Simulation summary

crystal  symmetry  case  functional  surface energy [J/m2]
indium gallium aluminum arsenide InGa₃Al₂As₆  C2, #5  (100)-oriented surface, film thickness 18.2 Å  DFT-r2SCAN  0.77
BaSrTe2  P4/mmm  (110) surface, 10.2 Å film  DFT-PBEsol  0.30